compound & space group & theory & electronic density of states near the Fermi level (within about 0.4 eV) [states/eV per atom] \\
\hline
Au$_2$Ga & I4/mmm & HSE & 0.247 \\
Cu$_3$Ni & I4/mmm & GGA-PBEsol & 0.496 \\